Computed values

Ti₂Ir (I4/mmm, no. 139); MACE-MPA-0 (machine-learned potential); enthalpy of formation -0.72 eV/atom